Formula & Case & Theory & Remark & Result \\
\hline
dehydrated amorphous SiO2 with 1.4 free OH groups per nm² and strained, exposed Si atoms & reaction PH3 → PH2* + H* (opening one of the surface's Si-O bonds), 1.45 nm² surface unit cell & ωB97M-V//r²SCAN+rVV10 & r2SCAN+rVV10 missed its lab check on barriers; one patch of a glass that a learned potential made; the slab has a lower form & activation barrier (from the adsorbed state) 1.06 eV; transition-state energy (relative to the separated reactants) 0.50 eV \\
Si(100)-(2×1), with one F on each dimer atom & etch step (*Si)2(*SiF)Si• + CF4(g) → (*Si)2(*SiF)SiF + CF3(g) (the dangling bond taking F from CF4), 1.18 nm² cell & rev-vdW-DF2//r²SCAN+rVV10 & r2SCAN+rVV10 missed its lab check on barriers; its electronic state is in doubt; semilocal DFT tends to lower or remove radicals' barriers & activation barrier (from the adsorbed state) 0.97 eV; transition-state energy (relative to the separated reactants) 0.79 eV; reverse barrier (from the adsorbed products) 1.12 eV; overall barrier (largest rise from any state to a later one, desorption included) 0.97 eV \\